First-principles data

Formula	Space group	Case	Method	Remark	Result
Ru(0001), with a quarter layer of O in hcp hollows (2×2)	-	Cl atom (bonded to Ta, and to 2 Ru of the surface) of intact adsorbed TaCl5, coverage 0.99 per nm²	RPBE ΔSCF on r2SCAN+rVV10 geometries	its lab check passed, but had no case like this	Cl 2p3/2 core-level binding energy (CLBE, Fermi-level reference, aligned to one measured peak) 198.89 eV
low-density a-SiO2	-	one Cl2 molecule, bottleneck of one cell, ring = 9 Si + 9 O, d(bottleneck center–nearest atom) = 2.82 Å in the unperturbed host, guest–host d_min = 2.96 Å for Cl···O	transition-state theory on r2SCAN+rVV10	not checked against measurements; the glass is a bond-switching model; uncertain by an order of magnitude or more; a real film may be far more permeable	log_10 of the 200 °C dilute-gas permeability through that cell, expressed in mol s⁻¹ m⁻¹ Pa⁻¹ -15.2; log_10 of the 400 °C dilute-gas permeability through that cell, expressed in mol s⁻¹ m⁻¹ Pa⁻¹ -15.3; log_10 of the 900 °C dilute-gas permeability through that cell, expressed in mol s⁻¹ m⁻¹ Pa⁻¹ -15.2
rock salt GaN with Li on 2.08% of the cation sites and Zr on 4.17% of the cation sites	-	stress-free, one quasi-random Ga45Zr2LiN48 cell	DFT (LDA)	not checked against measurements	lattice parameter a 4.205 Å
anatase TiO2 with 1 In for Ti and 1 F for O in 8 formula units	-	lowest arrangement found, stress-free, space group Cmm2, the ideal anatase cell's axes a ≤ b	r2SCAN+rVV10	not checked against measurements	lattice parameter a 3.782 Å; b-axis lattice constant 3.797 Å; c lattice parameter 9.919 Å; volume per formula unit 35.61 Å^3
amorphous InGaZnO4 (cooled at 270 K/ps)	-	In atom (bonded to 5 O; 3.62 Å from the defect) at an O vacancy (charge +2; the missing O was bonded to 1 In, 1 Ga and 1 Zn; nearest metals Ga at 1.7 Å, Zn at 2.4 Å, In at 2.9 Å, Zn at 3.1 Å and In at 3.6 Å)	DFT-r2SCAN	not checked against measurements; a learned potential made the glass; the structure isn't a minimum in HSE06; without the cell's charged background, about 0.2 eV higher per unit of positive charge; with the core hole its sign may differ	initial-state In 1s core-level binding energy shift relative to the In average in the defect-free film 0.39 eV; initial-state In 1s core-level binding energy shift relative to the same atom in the defect-free structure -0.01 eV
Si(111), with one CH3 on each top Si atom	-	recoil ejection of H from the surface, 1.15 nm² slab at 0 K, outermost H with 1 bond to substrate C, launched at 5.272 eV along the outward normal, single run	r2SCAN molecular dynamics	-	surface-normal KE of H (t = 1.75 fs) 4.25 eV; surface-normal KE of H (t = 3.84 fs) 2.28 eV; surface-normal KE of H (t = 6.77 fs) 0.79 eV; surface-normal KE of H (t = 13.08 fs) 0.13 eV; surface-normal KE of H (t = 27.53 fs) 0.07 eV
α-Al2O3	R-3c	Re on Al's site, charge +1, 3 unpaired electrons	HSE06 (partly with r2SCAN force constants) + T-matrix	not checked against measurements; the defect's scattering is probably a little low; a weak resonance can come from the cell's size; leaves out scattering by the defect's spin or reorientation	phonon frequency at the scattering resonance 4.1 THz
O vacancy in the vicinity of the a-InGaZn4O7/a-Al2O3 interface	-	1.4 Å into the amorphous InGaZn4O7 from interface 2, total charge +1, reaction: H in the O vacancy → the vacancy + H on a nearby anion	DFT-HSE06	one path at one site in one model; the products have a lower arrangement; not checked against measurements	reverse barrier 0.88 eV; ΔE = E_final − E_initial 0.87 eV
amorphous Si3N4 with 4.3 F and 4.3 NH per nm²	-	band of the Si-F stretch of F bonded to Si (the lower in wavenumber of 2 such; 4 modes per cell), 1.2 nm² cell	r2SCAN+rVV10	one small patch, and a learned potential made the glass; less sure, as it couples to atoms that were held	contribution of the assigned motion to the band 73 %
reaction Ir(EtCp)(cod)* → Ir(cyclo[CH2CH2CHCHCH2CHCHCH])(EtCp)* + H* on Al/Ir-terminated IrAl(110)	-	cod: 1,5-cyclooctadiene	r2SCAN+rVV10//rev-vdW-DF2	the same calculation in rev-vdW-DF2 missed its lab check	ETS − EIS, with the adsorbed reactant as initial state 0.39 eV; transition-state energy referenced to the vapor-phase reactant -0.76 eV
gaseous HfCp(NMe2)⁻	-	doublet, anion of: (cyclopentadienyl)(dimethylamido)hafnium	ωB97M-V//ωB97X-D3(BJ)	-	electronic spin-state splitting E_quartet − E_doublet 0.64 eV
single Ru adatom on monolayer h-BN	-	-	HSE06+D3(BJ)//r2SCAN+rVV10	the same calculation in r2SCAN+rVV10 missed its lab check on metal adatoms	E_ads (vs. isolated atom, negative = bound) -0.769 eV
hexagonal GaN	-	beryllium-on-gallium substitution, N↑ − N↓ equivalent to 1 μB at q = 0 and 0 μB at q = -1	DFT-r2SCAN	one charge would lose its carrier to a band; this level is far from its measurements; such values missed their lab check	effective mode energy in charge state 0, one-dimensional 0/-1 configuration coordinate 23 meV; relaxation energy in charge state -1, from the equilibrium geometry of charge state 0 0.97 eV; Huang–Rhys factor for lattice relaxation after the charge-state change 0 → -1, evaluated in charge state -1 18; effective mode energy in charge state -1, one-dimensional 0/-1 configuration coordinate 51 meV; emission FWHM at 0 K for electron capture in charge state 0 0.49 eV
thermal ALD Rh on Rh(211), pulse sequence Rh(C5H5)(CO)2 → CH3OH	-	doses: 10 Pa for 2 s then 100 Pa for 10 s, with 5 s purges	a mean-field microkinetic model on r2SCAN+rVV10//rev-vdW-DF2 (worse than guessing on published processes)	this model missed its lab check; every site acts as a step edge in the model; the precursor already loosens a ligand as it lands; the model has no sink for the precursor's carbon, so any that stays limits growth; the slab's lower magnetic state isn't used; no growth of Rh, with solid C favoured; that may be false, as this functional puts deposition too far uphill; not yet steady	net Rh atom uptake per ALD cycle at 400 °C 0.021 atoms/nm²
bulk SrF2	Fm-3m	etch reaction SrF2(s) + CH3OH(g) → SrF(OCH3)(g) + HF(g)	ωB97M-V//r2SCAN+rVV10	only r2SCAN+rVV10 has a lab check's verdict	overall ΔE per removed atom 5.34 eV
clean (110) surface of tungsten	-	reaction MoCl5 → MoCl4* + Cl* at a full inhibitor layer of pentanenitrile (bound by BuCN → C5H8N* + ½ H2; 2.7 per nm²), lateral cell area: 1.48 nm²	optB88-vdW//r2SCAN+rVV10	not checked against measurements; an unconfirmed saddle; the inhibitors move aside, over an unknown barrier	apparent activation energy relative to the separated reactants -1.29 eV; activation barrier from the adsorbed state 0.46 eV; TS energy on the inhibited surface relative to that on the uninhibited surface, each at its best site 4.71 eV
a-HfO2 (6.7 OH/nm²)	-	full inhibitor layer of methanesulfonic acid (bound by MeSO3H + OH* → CH3SO3* + H2O), supercell area 1.19 nm², surface density 4.2 molecules per nm²	rev-vdW-DF2//r2SCAN+rVV10	r2SCAN+rVV10 missed its lab check on layers' densities and losses; one patch of a glass that a learned potential made	mean ΔE_rxn per molecule -0.82 eV; ΔE_rxn for re-adsorbing the most weakly bound molecule -0.19 eV
clean TiN(100)	-	reaction BuCN → C5H8N* + H* (by C-H scission, on the surface's metal atoms; BuCN = pentanenitrile), A = 1.16 nm², P = 10 Pa	transition-state theory on r2SCAN+rVV10	this method missed its lab check on sticking probabilities; assumes that the H is carried off	log10 of the net rate per site in s⁻¹ at 150 °C, ignoring competing reactions -3.2; log10 of the net rate per site in s⁻¹ at 250 °C, ignoring competing reactions -2.7; log10 of the net rate per site in s⁻¹ at 350 °C, ignoring competing reactions -2.4; log10 of the net rate per site in s⁻¹ at 450 °C, ignoring competing reactions -2.1
amorphous In-Ga-Zn oxide (In:Ga:Zn = 3:2:1)	-	Zn atom (bonded to 6 O; to 4 O without the defect; 2.52 Å from the defect) at interstitial H (charge -1; as a hydroxyl; nearest metals Ga at 2.3 Å, Zn at 2.5 Å, Ga at 2.6 Å, In at 2.8 Å and In at 2.8 Å)	LAK on r2SCAN geometries	such values missed their lab check; a learned potential made the glass; metals trap two of the electrons, and in HSE06 such forms are almost never as stable as charge +1; includes a lasting rearrangement of the glass	⁶⁷Zn C_Q -23.4 MHz
random hcp Ti0.833Al0.167 alloy	-	-	DFT-r2SCAN	this method probably overstates the magnetism	mean magnetic moment of Ti 0.00 μB; mean magnetic moment of Al 0.00 μB
lutetium copper arsenide (LuCuAs2)	P4/nmm, #129	r2SCAN-relaxed structure	DFT-PBEsol	-	average carrier speed at the Fermi level 10.9 ×10⁵ m/s
gas-phase ion-pair formation e⁻ + TaCl(OEt) → Ta(OEt)⁺ + Cl⁻ + e⁻	-	-	B2GP-PLYP-D3(BJ)//ωB97X-D3(BJ)	not checked against measurements; a ground state's spin is unsure	thermodynamic threshold (T = 0 K) 8.32 eV
one Si atom on free-standing graphene with a divacancy	-	-	RPBE-D3(0) on r2SCAN+rVV10 geometries	r2SCAN+rVV10 missed the one such barrier measured; partly strain, at r2SCAN+rVV10's lattice constant	ETS for permeation (relative to the free atom) -2.16 eV
hafnium zirconium oxide (HfZrO4)	Cmmm, #65	gold-on-zirconium substitution	DFT-HSE06	-	distance between Au and its nearest neighbor O in the +1 charge state 2.00 Å; Δr(Au) from the lattice site, q = +1 0.00 Å; distance between Au and its nearest neighbor O in the -1 charge state 2.02 Å; Δr(Au) from the lattice site, q = -1 0.00 Å; distance between Au and its nearest neighbor O in the -2 charge state 2.16 Å; Δr(Au) from the lattice site, q = -2 0.00 Å